DFT results

crystal  space group  case  method  result
Al2PAs  R-3m  +2.4% biaxial strain in the (0001) plane, other dimensions held  HSE06 hybrid DFT  theoretical energy band gap 0.00 eV
Sc2HfIr2  P-3m1, No. 164  -  HSEsol  volume per atom 19.3 Å³ per atom
Ca2CdO3  Immm, No. 71  -  OFR2  volume per atom 13.4 Å³ per atom
Ca2Na2SeTeF2  P4mm  -  r2SCAN meta-GGA  enthalpy of formation -2.43 eV/atom